Calculated properties

vdW-DF3-opt2 predicts that hcp erbium (remark: 4f moments left out) has a spin moment of Er of 0.00 μB. As measured, it has an ordered moment of 9 μB (hcp, for Er, neutron diffraction).